DFT results

At the r²SCAN level, Li6O2(O2) (C2/m) shows a volume of 9 Å³ per atom. At the r²SCAN level, TaW2Ge (P4/nmm) shows a volume of 16 Å³ per atom.